Simulation summary

| Formula | Symmetry | System | Theory | Remark | Result |
|---|---|---|---|---|---|
| CdMnAu2 | Fm-3m, no. 225 | - | r2SCAN | - | atomic volume 18 Å³ per atom |
| TaCu2 | Fd-3m, no. 227 | - | MACE-MPA-0 (machine-learned potential) | - | longitudinal sound velocity v_l (polycrystalline) 4.462 km/s; polycrystalline shear wave velocity 2.251 km/s; Debye temperature (elastic) 314.3 K |
| TiPt2S3Se3 | P3m1, no. 156 | +0.8% biaxial strain parallel to (0001) | HSE06+D3 | - | calculated VBM–CBM gap 0.7 eV |
| C10H18 | P21/c, no. 14 | - | r²SCAN+rVV10 | - | calculated VBM–CBM gap 6.4 eV |
| Ca2RuO4 (dicalcium ruthenate) | Cmce, no. 64 | at 8 GPa | LDA | - | calculated VBM–CBM gap 0.0 eV |
| trirutile-type magnesium tantalate | - | - | LDA | - | average electron effective mass 1.36 m0 |
| ScTiPd6 | P4/mmm, no. 123 | biaxially strained by +2% in the (001) plane, cell otherwise fixed | TPSS | doubtful | electronic DOS in a window of about ±0.2 eV centered on the Fermi energy 0.513 states/eV per atom |
| Ca2FePtO6 | R-3, no. 148 | - | r2SCAN | - | atomic volume 11 Å³ per atom |
| C8H6N2O2Te4 | P-1, no. 2 | +3% biaxial strain parallel to (010) | rVV10 | doubtful: the cell isn't fully relaxed | calculated minimum direct band gap 0.102 eV |
| GdScGa | I4/mmm, no. 139 | - | PET-OMat-S (machine-learned potential) | - | softest optical mode frequency at q = 0 (negative if unstable) 70.89 1/cm |
| CsZn2I5 | C2, no. 5 | - | HSE06 | - | atomic volume 45 Å³ per atom |
| MgB12 (magnesium dodecaboride) | - | atomically thin sheet | r2SCAN | - | average nearest-neighbor distance ⟨d_NN⟩ 1.740 angstrom; distance between the outermost atomic planes 3.599 angstrom; cell length a 5.082 angstrom; avg. NN distance at the B site (3 neighbors) 1.694 angstrom |